DFT results

Task: estimate the r2SCAN result for Ti3TaFe2NiIrAs4 (Cm).
Answer: calculated band gap 0.8 eV

Q: What does HSE06 give for NaMo2O4 (P-1)?
A: The calculated band gap is 0.8 eV.